According to hybrid DFT (HSE06), cubic ScNi$_4$Cu (space group F-43m) has a bulk modulus B$_0$ of 164 GPa. According to mTASK, trigonal Lu$_2$HfN$_3$ (space group P-3m1) has a density of electronic states g(E) within roughly 0.2 eV on either side of the Fermi level of 0.143 states/eV per atom.